{"compound": "PCl3/Si(100)-(2×1)-Cl (one Cl bonded to each dimer atom)", "system": "coverage 0.85 per nm², intact", "method": "ωB97M-V//r²SCAN+rVV10", "remark": "not checked against measurements", "adsorption energy (negative if bound) [eV]": -0.34}
{"compound": "OH adsorbed on amorphous SiO2 with 4.1 OH per nm²", "system": "coverage 0.69 per nm², intact", "method": "r²SCAN+rVV10", "remark": "this method missed its lab check; distant slab atoms move, so it may depend on the cell's size; one small patch, and a learned potential made the glass; the surface is metastable, as it has a lower form; a bond of the surface opens", "adsorption energy (negative if bound) [eV]": -0.88}
{"compound": "SiHI3 on Si-terminated CoSi2(111)", "method": "r²SCAN+rVV10//rev-vdW-DF2", "remark": "the same calculation in rev-vdW-DF2 missed its lab check", "adsorption energy E_ads (negative = bound) [eV]": -0.66, "formation energy w.r.t. HI(g) + SiH4(g) + H2(g) [eV]": -2.77}
{"compound": "SiH3I on the mixed silicon/titanium-terminated Ti5Si3 (0001) surface", "method": "optB88-vdW//rev-vdW-DF2", "remark": "the same calculation in rev-vdW-DF2 missed its lab check; the program warned about an electronic state; an adsorbate has partly split", "adsorption energy E_ads (negative = bound) [eV]": -2.79, "formation energy w.r.t. SiH4(g) + HI(g) + H2(g) [eV]": -3.46}
{"compound": "adsorbed CH4 on the hydroxylated (001) surface of monoclinic HfO2, with 7.6 bridging OH groups per nm²", "system": "coverage 0.95 per nm², intact", "method": "HSE06-D3//r²SCAN+rVV10", "remark": "not checked against measurements", "adsorption energy (negative if bound) [eV]": -0.26}
{"compound": "Cr(CO)6 adsorbed on the hydroxylated (0001) surface of α-Al2O3, with 15.3 bridging OH groups per nm²", "system": "coverage 0.73 per nm², intact", "method": "HSE06-D3//r²SCAN+rVV10", "remark": "not checked against measurements", "adsorption energy (negative if bound) [eV]": -0.54}
{"compound": "Al(acac)(CH3)2* on Mo(110)", "system": "acac: acetylacetonate", "method": "rev-vdW-DF2", "remark": "this method missed its lab check; some starts fell apart, so it may be short-lived", "adsorption energy E_ads (negative = bound) [eV]": -2.98, "formation energy relative to Al(s), CH4(g), H2O(g) and H2(g) [eV]": 1.69}
{"compound": "SiMe2Cl2 adsorbed on bare Ge(100), with buckled dimers (p(2×2))", "system": "coverage 0.78 per nm², intact", "method": "rev-vdW-DF2//r²SCAN+rVV10", "remark": "the same calculation in r2SCAN+rVV10 missed its lab check; at best metastable, as a reacted form is lower in r2SCAN+rVV10", "adsorption energy (negative if bound) [eV]": -0.49}
{"compound": "Rh(211) with adsorbed AlF3", "method": "RPBE//rev-vdW-DF2", "remark": "the same calculation in rev-vdW-DF2 missed its lab check", "adsorption energy E_ads (negative = bound) [eV]": -0.88, "energy of formation from Al(s), HF(g) and H2(g) [eV]": -4.39}
{"compound": "WI3 adsorbed on W(110)", "method": "r²SCAN+rVV10//rev-vdW-DF2", "remark": "the same calculation in rev-vdW-DF2 missed its lab check; a bond is so stretched that an adsorbate may be little more than its pieces; some starts fell apart, so it may be short-lived", "adsorption energy E_ads (negative = bound) [eV]": -7.72, "energy of formation from W(s), HI(g) and H2(g) [eV]": -6.10}
{"compound": "HCOOH adsorbed on Ru(0001) precovered with 1.3 (EtCp) per nm²", "system": "1.59 nm² cell", "method": "r²SCAN+rVV10//rev-vdW-DF2", "remark": "the same calculation in rev-vdW-DF2 missed its lab check on clean surfaces", "adsorption energy E_ads (negative = bound) [eV]": -0.92}
{"compound": "O3 precursor or reactant on an unpassivated β-Si3N4(0001) surface", "system": "coverage 0.67 per nm², intact", "method": "RPBE-D3//r²SCAN+rVV10", "remark": "not checked against measurements; the surface is metastable, as it has a lower form; at best metastable, as a reacted form is lower in r2SCAN+rVV10", "adsorption energy (negative if bound) [eV]": -2.67}